{"formula": "third intermediate in the aqueous cleavage of the Ge-O bond of Ge(OH)3-OSiH3 (a cluster model of SiGe's oxide) by NH3", "case": "3 further explicit waters, etchant at 1 mol/L, associative path; at this point: adduct", "xc": "B3LYP-D4/C-PCM", "length of the Ge–O bond to the leaving group [Å]": 2.171, "new Ge–N bond length [Å]": 2.061, "angle of the new bond relative to the bond to the leaving group [degrees]": 84}
{"formula": "reaction cyclo[CH2CHCHCHCHCH]* → C6H6* + H* on Ru/Si-terminated CsCl-type RuSi(110)", "xc": "RPBE//rev-vdW-DF2", "remark": "not checked against measurements", "ΔE_r (each adsorbed species calculated separately) [eV]": -0.05}